Simulation summary

GaAs, tin–arsenic defect pair (Sn_Ga–As_Ga), charge 0, spin 1/2, about Cs symmetry, nucleus: As with 4 Ga at 2.44 to 2.45 Å, 5.56 Å from the atom with the most spin by DD-PBE0 on HSE06 geometries (remark: the isotropic part lacks core polarization) -> ⁷⁵As isotropic hfcc 51.6 MHz, axial hyperfine interaction parameter b for ⁷⁵As (where A∥ = a + 2b) 4.19 MHz
m-HfO₂, niobium–barium defect pair (Nb_Hf–Ba_Hf), charge 0, spin 1/2, about C1 symmetry, nucleus: Hf with 7 O at 1.97 to 2.46 Å, 2.26 Å from the atom with the most spin by r2SCAN on HSE06 geometries (remark: this charge is never the stable one; the isotropic part lacks core polarization) -> A_iso(¹⁷⁷Hf) -19.9 MHz, axial part (A∥ − A_iso)/2 of the ¹⁷⁷Hf hyperfine tensor -0.54 MHz
rock-salt MgO co-substituted with 1 Sc at Mg sites and 1 N at O sites in 16 formula units, lowest-energy configuration found, relaxed to zero stress, space group I4mm by HSE06 on r2SCAN+rVV10 geometries (remark: not checked against measurements) -> theoretical band gap Eg 5.66 eV
Si-substituted GaP (F-43m, 1.56% Si occupancy on the Ga site, 3.9×10²⁰ cm⁻³), neutral dopants on a regular lattice, r2SCAN cell of the dopant-free crystal, SOC off by r²SCAN (remark: not checked against measurements; the sampled k-points may miss some valleys) -> Fermi level position above the CBM 0.131 eV
bare Pt(111), C atom (in C6H18N3Si; bonded to 3 H and N; C-N 1.45 Å) of reacted SiH(NMe2)3 (split into C6H18N3Si (on Pt) and H (on Pt)), coverage 0.94 per nm² by RPBE ΔSCF on r2SCAN+rVV10 geometries (remark: not checked against measurements; other products may be lower; the hole is probably overscreened in this small cell) -> work-function-corrected C 1s BE shift (adsorbate-free surface Φ added) relative to C coordinated to 3 H and one N in tris(dimethylamino)silane (TDMAS) vapor -0.11 eV
AlHCl adsorbed on Al-terminated D023-ZrAl3(110) by r2SCAN+rVV10//rev-vdW-DF2 (remark: the same calculation in rev-vdW-DF2 missed its lab check) -> reaction energy for formation from Al(s) and HCl(g) -1.94 eV
Al in No. 225, phosphorus interstitial, most stable configuration, 6 Al neighboring P, off-lattice host Al, P chemical potential from PH₃ (reactant) and H₂ (product) by RPBE on rescaled r2SCAN geometries (remark: not checked against measurements) -> solution energy E_sol excluding zero-point energy 2.40 eV, solution energy E_sol with r²SCAN ZPE 2.22 eV
Ni₂Al₃ in No. 164, D5₁₃ structure, uniaxial tension along [2-1-10], all other stress components relaxed by r²SCAN -> volume strain εV in tension at ε = 15% 10.0 %
a-In–Ga–Zn–O with cation ratio In:Ga:Zn = 1:4:1, O atom (of a hydroxyl; neighbours In at 2.11 Å (which has 5 O), In at 2.17 Å (5 O); H at 0.974 Å; 0.97 Å from the defect) at interstitial H (charge -1; as a hydroxyl; nearest metals Ga at 2.5 Å, In at 2.7 Å, In at 2.8 Å, In at 3.2 Å and Ga at 3.2 Å) by r2SCAN ΔSCF (remark: a learned potential made the glass; metals trap two of the electrons, and in HSE06 such forms are almost never as stable as charge +1; without the cell's charged background, about 0.2 eV higher per unit of positive charge) -> core-electron binding energy shift ΔCEBE of O 1s from the O mean in the defect-free film 0.62 eV
rutile (TiO₂), osmium replacing titanium, charge +2, spin 1, about C2h symmetry, nucleus: Ti with 6 O at 1.90 to 2.10 Å, 3.65 Å from the atom with the most spin, mean of 2 alike by PBEsol on HSE06 geometries (remark: not checked against measurements; the sign means little, as η is near 1) -> CQ(⁴⁷Ti) -20.0 MHz
reaction Ru(cymene)(tmm)* + O* → Ru(CH2C(CH)CH2)(cymene)* + OH* on Ru(0001) precovered with 7.5 O per nm², 1.59 nm² cell, cymene: p-cymene, tmm: trimethylenemethane by harmonic transition-state theory on rev-vdW-DF2 (remark: this method missed its lab check on clean surfaces' barriers; may be too fast, as any rise to the separated fragments isn't counted) -> 200 °C forward rate constant per site at unit coverages, log10(k/s⁻¹) 4.7, 300 °C forward rate constant per site at unit coverages, log10(k/s⁻¹) 6.1, 400 °C forward rate constant per site at unit coverages, log10(k/s⁻¹) 7.1
ordered Hf₀.₅Zr₀.₅O₂ in No. 7, hydrogen–aluminum defect pair (Hᵢ–Al_Zr), polar orthorhombic phase, Hf and Zr in alternate (001) planes, charge -1, spin 1/2, about C1 symmetry, nucleus: O with 1 H at 0.98 Å, 1 Al at 1.94 Å, 1 Zr at 2.39 Å and 1 Hf at 2.40 Å, 2.39 Å from the atom with the most spin by DD-PBE0 on HSE06 geometries (remark: this charge is never the stable one) -> ¹⁷O hyperfine coupling (Axx + Ayy + Azz)/3 -23.3 MHz, ¹⁷O dipolar hyperfine coupling T (A∥ = a_iso + 2T) -0.71 MHz, ¹⁷O quadrupole coupling constant -4.98 MHz, Voronoi spin population of the atom 0.043 electrons